## Cu$_3$Ni (Pm$\bar{3}$m)
PBEsol results
electronic density of states near the Fermi level (within about 0.4 eV): 0.559 states/eV per atom
Voigt–Reuss–Hill shear modulus: 60.96 GPa
Hill-averaged Young's modulus: 164.7 GPa
enthalpy of mixing ΔH$_{mix}$ with respect to pure Fm$\bar{3}$m copper and Fm$\bar{3}$m nickel: 14.80 meV atom⁻¹
Hill-averaged Poisson ratio: 0.351
isotropic aggregate V$_P$: 5.314 km/s

## Cu$_2$SO, isolated sheet
PBE results
remark: doubtful: the average over energy may be far from the value at the Fermi level itself, and can even change the other way
electronic density of states near the Fermi level (within about 0.4 eV): 0.443 states/eV per atom